DFT results

Within r2SCAN+rVV10, the band of the Ge-Cl stretch of Cl bonded to Ge (one mode per cell) at the reacting site before the step SiCl2(g) + Cl* → SiCl3* (at a surface Ge atom next to Ge) on (2×1) phase of Cl-covered Si(001) (2.4 nm² supercell) (remark: not checked against measurements; this method's intensities are noisy on Si and Ge, and weak ones by twofold or more) is found to have an out-of-plane IR intensity per cell of 8.8 km/mol.
Within r2SCAN+rVV10, the band of the antisymmetric Si-O stretch of O bonded to two Si (one mode per cell) at the reacting site after the step O-H* + SiPh(OMe)3 → O-SiPh(OMe)2* + MeOH on amorphous SiO2 with 4.1 OH per nm² (1.5 nm² cell) (remark: not checked against measurements; one small patch, and a learned potential made the glass; the product may have lower forms) is found to have an out-of-plane IR intensity per cell of 230 km/mol.